Compound, Symmetry, Functional, Result
CdHg2Zn3Te6 (cadmium mercury zinc telluride), Pmm2, PBEsol, formation energy -0.30 eV per atom
Cu-Al compound CuAl3, Pm-3m, r2SCAN+rVV10, "density of states within about 0.2 eV of the Fermi level 0.343 states/eV per atom; mean Fermi velocity 12.45 10⁵ m/s; Drude plasma energy (mean over directions) 10.69 eV; resistivity times mean free path, ρλ (mean over directions) 6.035 10⁻¹⁶ Ω m²"